Simulation summary

Crystal & System & Method & N–Si separation averaged over 3 neighbours of the defect's nitrogen atom (64-site supercell, single-k-point sampling) [Å] & S–Si separation averaged over 3 neighbours of the defect's sulfur atom (64-site supercell, single-k-point sampling) [Å] \\
\hline
c-silicon & substitutional sulfur complexed with an interstitial nitrogen atom, defect charge +1, Cs point symmetry & HSE06 at r²SCAN's lattice & 1.728 & 2.314 \\